Calculated properties

Calculations on Sb substituting for Ge in Ge3Si3N8 (R3) (1 in 6) with mBJ yield a largest spin moment on one atom of 0.213 μB.
With DFT (PBE), we obtain for neutral $\mathrm{v_{Ta}}$ (site 1 of 2) in Ta$_2$HfMgO$_8$ (C2) (supercell of 24 atoms) (remark: doubtful) a largest spin moment on one atom of 0.938 μB.
Calculations on calcite-type CrBO$_3$ with DFT (PBEsol) yield a largest spin moment on one atom of 2.832 μB.
Calculations on MnCoSr$_2$O$_5$ (P4/mmm) with hybrid DFT (HSE06) yield a largest spin moment on one atom of 3.459 μB.